{"compound": "intermetallic Fe₄Ni", "space_group": "I4/mmm, no. 139", "method": "EAM (force field)", "C44 [GPa]": 157.2}
{"compound": "MgCd₂PAs", "space_group": "P3m1, no. 156", "method": "DFT (PBEsol)", "C44 [GPa]": 22.19}
{"compound": "ordered PtSe₀.₂₅S₁.₇₅", "space_group": "P3m1, no. 156", "method": "PBE+D3(BJ)", "remark": "doubtful: it relaxed to a cell whose proportions differ from the given one's by over 8%", "C44 [GPa]": 46.85, "Poisson's ratio νH in the Hill approximation": 0.196}
{"compound": "Fe3PtPd2", "space_group": "P4/mmm", "method": "PET-OMat-S (machine-learned potential)", "C44 [GPa]": 101.1, "Poisson's ratio νH in the Hill approximation": 0.280, "polycrystalline longitudinal sound velocity [km/s]": 4.763, "S-wave velocity of the polycrystalline material [km/s]": 2.634, "Debye temperature derived from elastic moduli [K]": 363.8}
{"compound": "ScInO3", "space_group": "R-3", "method": "SevenNet-l3i5 (machine-learned potential)", "C44 [GPa]": 66.01, "Poisson's ratio νH in the Hill approximation": 0.320, "polycrystalline longitudinal sound velocity [km/s]": 6.721, "S-wave velocity of the polycrystalline material [km/s]": 3.457, "Debye temperature derived from elastic moduli [K]": 495.1}
{"compound": "HfWN2", "space_group": "P-6m2", "method": "SevenNet-l3i5 (machine-learned potential)", "C44 [GPa]": 98.70, "Poisson's ratio νH in the Hill approximation": 0.375, "polycrystalline longitudinal sound velocity [km/s]": 5.957, "S-wave velocity of the polycrystalline material [km/s]": 2.665, "Debye temperature derived from elastic moduli [K]": 399.1}
{"compound": "NbWS3Se", "space_group": "P3m1", "method": "PBE+D3(BJ)", "C44 [GPa]": 13.83}
{"compound": "ordered Ga₀.₅Al₀.₅N", "space_group": "P3m1, no. 156", "method": "r2SCAN meta-GGA", "C44 [GPa]": 106.6, "Poisson's ratio νH in the Hill approximation": 0.250, "polycrystalline longitudinal sound velocity [km/s]": 8.798, "S-wave velocity of the polycrystalline material [km/s]": 5.077, "Debye temperature derived from elastic moduli [K]": 757.0}
{"compound": "Hf₃CN₂", "space_group": "P6₃22, no. 182", "method": "PET-OMAD-S (machine-learned potential)", "C44 [GPa]": 120.6, "Poisson's ratio νH in the Hill approximation": 0.239, "polycrystalline longitudinal sound velocity [km/s]": 5.546, "S-wave velocity of the polycrystalline material [km/s]": 3.246, "Debye temperature derived from elastic moduli [K]": 472.2}
{"compound": "ordered AlP₀.₆Sb₀.₄", "space_group": "I4̄m2, no. 119", "method": "PET-OMat-S+D3(BJ) (machine-learned potential)", "C44 [GPa]": 45.17, "Poisson's ratio νH in the Hill approximation": 0.288, "Vickers hardness predicted by an empirical model [GPa]": 5.298, "polycrystalline longitudinal sound velocity [km/s]": 5.948, "S-wave velocity of the polycrystalline material [km/s]": 3.243, "Debye temperature derived from elastic moduli [K]": 376.2}
{"compound": "Pd₆Ge₂Si", "space_group": "P6̄2m, no. 189", "method": "MACE-MPA-0 (machine-learned potential)", "C44 [GPa]": 73.78}
{"compound": "intermetallic Co₂PtAl", "space_group": "I4/mmm, no. 139", "method": "EAM (force field)", "C44 [GPa]": 78.53, "Poisson's ratio νH in the Hill approximation": 0.362, "polycrystalline longitudinal sound velocity [km/s]": 4.769, "S-wave velocity of the polycrystalline material [km/s]": 2.216, "Debye temperature derived from elastic moduli [K]": 315.5}
{"compound": "AgInGe₂O₆", "space_group": "R3̄, no. 148", "method": "MACE-MPA-0 (machine-learned potential)", "C44 [GPa]": 0.79}
{"compound": "ordered Ga₀.₅Al₀.₅P₀.₅Sb₀.₅", "space_group": "P3m1, no. 156", "method": "DFT (PBE)", "C44 [GPa]": 25.95, "Poisson's ratio νH in the Hill approximation": 0.258, "Vickers hardness predicted by an empirical model [GPa]": 4.847, "polycrystalline longitudinal sound velocity [km/s]": 4.934, "S-wave velocity of the polycrystalline material [km/s]": 2.818, "Debye temperature derived from elastic moduli [K]": 316.3}
{"compound": "intermetallic Co₄Cu₃Ag", "space_group": "P6̄m2, no. 187", "method": "EAM (force field)", "C44 [GPa]": 36.47, "max. Γ phonon freq. (computed cell) [1/cm]": 272.4, "ΔE_mix vs. P6̄m2 CoAg and P6̄m2 CoCu [meV/atom]": 25.20}
{"compound": "tantalum niobium carbide TaNbC", "space_group": "P3m1, no. 156", "method": "SevenNet-l3i5 (machine-learned potential)", "C44 [GPa]": 71.19, "Poisson's ratio νH in the Hill approximation": 0.326}